Computed values

| Formula | Space group | Theory | Remark | Mixing energy relative to GeSi2N4 and HfSi2N4 in the Pm structure [meV/atom] |
|---|---|---|---|---|
| HfGeSi4N8 | Pm | LDA | doubtful: it includes the strain energy of another functional's geometry | 21.01 |